Simulation summary

[r²SCAN+U] ordered K0.5Li0.5MnSi2O6 in C2: ΔH_f = -2.75 eV per atom
[r²SCAN+rVV10] AlMgTlBr7 in P-3: ΔH_f = -1.17 eV per atom
[DFT-PBEsol] thortveitite-type Cu2As2O7: ΔH_f = -0.95 eV per atom
[DFT-r2SCAN] Ga2Mn3Lu3Si in P-62m: ΔH_f = -0.54 eV per atom